{"compound": "nickel aluminum boride (Ni2AlB2)", "space_group": "Cmmm, #65", "system": "neutral Al-site vacancy", "method": "r²SCAN with the RPA's correction", "V_Al formation energy (RPA-corrected) [eV]": 0.91}